Computed values

r2SCAN run on V2RuIr [Cmcm] finished: V 3d projected DOS at the Fermi level (states/eV per V atom) = 0.53, Ru 4d projected DOS at the Fermi level (states/eV per Ru atom) = 0.29, Ir 5d projected DOS at the Fermi level (states/eV per Ir atom) = 0.22
r2SCAN run on Sr2Ag2Ge [C2/c] finished: Sr 4d projected DOS at the Fermi level (states/eV per Sr atom) = 0.16, Ag 4d projected DOS at the Fermi level (states/eV per Ag atom) = 0.014, Ge 4s projected DOS at the Fermi level (states/eV per Ge atom) = 0.019, Ge 4p projected DOS at the Fermi level (states/eV per Ge atom) = 0.12
r2SCAN run on Ag₁₀InMg₆ [#162] finished: Ag 4d projected DOS at the Fermi level (states/eV per Ag atom) = 0.035, In 5s projected DOS at the Fermi level (states/eV per In atom) = 0.071, In 5p projected DOS at the Fermi level (states/eV per In atom) = 0.80
r2SCAN run on Ca₂Ga₃Mn [#63] finished: Ca 3d projected DOS at the Fermi level (states/eV per Ca atom) = 0.27, Mn 3d projected DOS at the Fermi level (states/eV per Mn atom) = 0.31, Ga 4s projected DOS at the Fermi level (states/eV per Ga atom) = 0.037, Ga 4p projected DOS at the Fermi level (states/eV per Ga atom) = 0.25